First-principles data

* Al1 C2 Si1 Ti4 (Pm), at 15 gigapascals: r2SCAN density of states within about 0.2 eV of the Fermi level 0.356 states/eV per atom
* Co3 S1 Se1 Si2 (R3m): LDA density of states within about 0.2 eV of the Fermi level 0.661 states/eV per atom, largest spin moment on one atom 0.000 μB
* alpha-SnO (P4/nmm), -2.4% equibiaxial strain in (001): LAK density of states within about 0.2 eV of the Fermi level 0.049 states/eV per atom
* Fe5Pd (P-3m1), on the lattice of Fe5Ni: PBEsol density of states within about 0.2 eV of the Fermi level 1.273 states/eV per atom, spin polarisation near the Fermi level -57.21 %, largest spin moment on one atom 2.687 μB